We ran r2SCAN meta-GGA on the Ru-O pair (Ru on Co's site and interstitial O) in Co (Fm3̄m, No. 225) (108 sites, d = 3.07 Å, 3 shared host neighbours, O 6-fold coordinated by Co, parallel magnetic moments) and found that its change in relaxation volume upon pair formation is 0.0 Å3, its largest shift in position of any host atom is 0.18 Å, its Ru Bader charge is -0.32 e, its minimum Ru-Co distance is 2.50 Å, its displacement of Ru from the ideal lattice site is 0.04 Å and its O Bader charge is -1.16 e.